Calculated properties

When K2NiF4-type potassium tetrafluorozincate is calculated with r²SCAN, the crystal density is 3.41 g cm⁻³, the energy relative to competing phases is -5 meV atom⁻¹ and the cohesive energy is 3.83 eV/atom.
We ran r2SCAN+rVV10 on rhombohedral RbNa3Li2Sb2 [#166] and found that its crystal density is 3.18 g cm⁻³ and its cohesive energy is 2.20 eV/atom.
When rhombohedral K5ZnP2 [#166] is calculated with r²SCAN, the crystal density is 2.13 g cm⁻³, the cohesive energy is 1.86 eV/atom and the N(E_F) is 0.553 per eV per atom.
When tetragonal Pt3Sb [#139] is calculated with r²SCAN, the crystal density is 17.46 g cm⁻³, the energy relative to competing phases is 79 meV atom⁻¹, the cohesive energy is 5.08 eV/atom and the N(E_F) is 0.13 per eV per atom.